Q: What does r²SCAN+rVV10 give for BeSe in P63/mmc?
A: The calculated minimum direct energy gap is 2.990 eV.
Experiment gives BeSe (zincblende, F-43m) a smallest direct gap of 5.5 eV (direct gap at zone centre).